Simulation summary

LDA gives GaAl5N5P in P3m1 a N(E) within ~0.4 eV of EF of 0.083 states/eV per atom.